[r2SCAN] Sc3MgCo2 (P4/mmm, tetragonal): interband ε2 (3 eV) = 13, interband ε2 (5 eV) = 7.8
[r2SCAN] Hf2RuIr (Cmcm): interband ε2 (0.5 eV) = 44, interband ε2 (0.75 eV) = 49, interband ε2 (1 eV) = 31, interband ε2 (1.25 eV) = 22, interband ε2 (1.5 eV) = 21, interband ε2 (2 eV) = 20
[r2SCAN] SrNiRhGa2 (I-4m2, tetragonal): interband ε2 (3 eV) = 8.6, interband ε2 (5 eV) = 4.1
[r2SCAN] ordered SrIr2Sn1.5Ge0.5 (P-4m2, tetragonal): interband ε2 (0.5 eV) = 67, interband ε2 (0.75 eV) = 42, interband ε2 (1 eV) = 39, interband ε2 (1.25 eV) = 31, interband ε2 (1.5 eV) = 22, interband ε2 (2 eV) = 15